Simulation summary

Formula & Symmetry & System & Method & Remark & Elastic Debye temperature θD [K] \\
\hline
RuPtNi2Si4 & #6 & - & MACE-MPA-0 (machine-learned potential) & - & 422.1 \\
Ni2SeS & P-6m2 & 1 + 1 superlattice & PET-OMat-S (machine-learned potential) & - & 219.3 \\
Ti2MoWCN & #44 & periodic 1/1 multilayer & PET-OMAD-S (machine-learned potential) & - & 458.2 \\
Hf3ZrSi2N2 & #6 & - & PET-MAD-S 1.6 (machine-learned potential) & - & 398.0 \\
Ta2Mo2CN & P2/m & - & PET-MAD-S 1.6 (machine-learned potential) & - & 368.2 \\
Zn4TeSeS2 & #8 & periodic 1/1 multilayer & Stillinger-Weber (force field) & - & 317.9 \\
Pd2PbGe & #31 & - & PET-OMat-S (machine-learned potential) & - & 199.6 \\
Cs2Cd2Br3Cl3 & #166 & periodic 1/1 multilayer & PBEsol & - & 192.5 \\
NbSiCSn & #31 & - & MACE-MPA-0 (machine-learned potential) & doubtful: it relaxed to a cell whose proportions differ from the given one's by over 8% & 377.8 \\
Ag2YInTe4 & #82 & periodic 1/1 multilayer & PET-OMat-S (machine-learned potential) & - & 122.1 \\
Zn2Cd2S2TeSe & Fmm2 & 1 + 1 superlattice & Stillinger-Weber (force field) & - & 286.0 \\
TaCrP2 & Imm2 & - & PET-OMat-S (machine-learned potential) & - & 406.8 \\
KLaHf2O6 & Pmm2 & - & SevenNet-0+D3(BJ) (machine-learned potential) & - & 453.8 \\
BaSrCuO2Te & #99 & periodic 1/1 multilayer & MACE-MPA-0 (machine-learned potential) & - & 278.9 \\
Al2Ga2PAs2Sb & #8 & periodic 2/2 multilayer & PBE & - & 342.0 \\
InAlPSb & #156 & - & MACE-MPA-0 (machine-learned potential) & - & 264.6 \\